Calculations on Ga3AlSbAs3 (Pm) with HSE06@PBE (remark: doubtful: the step to a band edge, which was taken from another method's bands, may not hold here) yield a calculated bandgap of 0.99 eV.
With DFT (r2SCAN), we obtain for L12 TaIr3 (+1.5% biaxial strain in the (001) plane) a calculated bandgap of 0.00 eV.
With hybrid DFT (HSE06), we obtain for beta-cuprous bromide (P63mc) a calculated bandgap of 2.20 eV. Experiment gives CuBr (zincblende, F-43m) a band gap of 3.0 eV (direct, approximate).
With DFT-PBEsol, we obtain for ordered AlP0.5As0.5 (R3m) a calculated bandgap of 1.27 eV.